Computed values

PBEsol on HSE06 geometries gives substitutional Rh on the In site in c-indium oxide (charge +1, spin 1/2, on the In site with 6 O at a mean 2.18 Å, about Ci symmetry, nucleus: Rh with 6 O at 1.99 to 2.05 Å, part of the defect and with the most spin) (remark: transition-metal guests' couplings missed their lab check; the orbital term is left out, and may be large) an isotropic ¹⁰³Rh hyperfine coupling a of 21.8 MHz and an axial ¹⁰³Rh hyperfine coupling b (A∥ = a + 2b) of 20.5 MHz.
non-spin-polarized r2SCAN+rVV10//rev-vdW-DF2 in VASP predicts that the reaction CH3C(C)CH* → CH3CC* + CH* on θ-CuAl2(101) (remark: the same calculation in rev-vdW-DF2 missed its lab check; these minima needn't be the lowest) has a forward barrier from the local minimum just before the transition state of 1.136 eV and a reverse barrier from the local minimum just after the transition state of 0.321 eV.
r2SCAN+rVV10//rev-vdW-DF2 predicts that the surface reaction Pt(CH3)(CO)2_ads → Pt(CO)2_ads + CH3_ads over Pt(111) (remark: the same calculation in rev-vdW-DF2 missed its lab check; a ligand is bound by another atom than usual; the barrier may be too low, as DFT didn't follow the whole path; an earlier saddle may be higher) has an activation barrier from the adsorbed reactant of 0.53 eV.
DFT-r2SCAN predicts that a Zn atom (bonded to 4 O; 3.26 Å from the defect) at interstitial H (charge -1; as H on metal; nearest metals Zn at 1.7 Å, Zn at 1.7 Å, Ga at 2.9 Å, Zn at 3.2 Å and Zn at 3.2 Å) in gallium zinc oxide (amorphous, 1 Ga per 5 Zn) (remark: not checked against measurements; a learned potential made the glass; usually not the lowest form at this charge; without the cell's charged background, about 0.2 eV higher per unit of positive charge; with the core hole its sign may differ) has an initial-state Zn 1s binding-energy shift (relative to its element's mean in the defect-free film) of -0.03 eV and an initial-state Zn 1s binding-energy shift (relative to the same atom without the defect) of -0.01 eV.
RPBE//rev-vdW-DF2 predicts that loss of one O atom from adsorbed HCHO to the surface, forming CH2* and O*, on Al-terminated Ni2Al3(10-11) (remark: not checked against measurements) has a reaction energy (each species adsorbed separately) of -1.65 eV.
rev-vdW-DF2 gives atomic H on the Mo/Si-terminated tetragonal MoSi2(110) surface (5 H adatoms per cell (9.3 nm⁻²), the most weakly bound one in its preferred site while the rest remain adsorbed) (remark: metastable, as a structure with two adatoms bonded lies lower) a largest displacement of a host atom (in the cell, from all its H atoms together) of 0.10 Å and a strain energy of the host lattice (in the cell, from all its H atoms together) of 0.16 eV.
DFT-PBEsol gives random vacancies on the Si sublattice of yttrium monosilicide (space group Cmcm, No. 63) (6.2 per 100 lattice sites, i.e. 12% of the Si sublattice, ferromagnetic initialization) (remark: relaxed without spin) a root-mean-square displacement of the atoms from their lattice sites of 0.06 Å and a largest principal strain against the perfect crystal at equal volume (in any cell, uncertain by up to 2 points) of 1.9 %.
HSE06 ΔSCF on r2SCAN+rVV10 geometries predicts that an I atom (in I2Ti; bonded to Ti; accepting an H bond from O; one of 2 alike) of the adsorbed product of the step O-H* + O-TiI3* → (O)2TiI2* + HI (earlier: TiI4 binds at O-H and loses I as HI) on hydroxylated anatase TiO2(001) surface (4.7 terminal OH/nm²) (0.78 nm⁻² coverage) (remark: its lab check passed, but had no case like this; the real surface's full reconstruction is left out; the product may have lower forms) has a core-level I 3d5/2 binding energy (from the vacuum level of the adsorbate-free surface, calibrated to one measured line) of 625.13 eV.